Computed values

BaAl2Ge2O8 in C2/c, O vacancy, site 8f at 0.05 0.12 0.99 by r²SCAN with HSE06 band edges (remark: further charges may be stable) -> trap level Et − Ev (0/2+) 2.57 eV, trap depth Ec − Et (0/2+) 3.35 eV